Calculated properties

## Rh (space group Fm-3m), in shear on (110) along [1-10], other stresses relaxed
DFT-r2SCAN results
remark: run without spin, though a magnetic state lies lower at the highest stress; past the first instability in r2SCAN
shortest Rh–Rh bond length at peak stress among bonds present in the unstrained crystal: 2.59 angstrom
longest Rh–Rh bond length at peak stress (bonds as defined in the unstrained crystal): 2.88 angstrom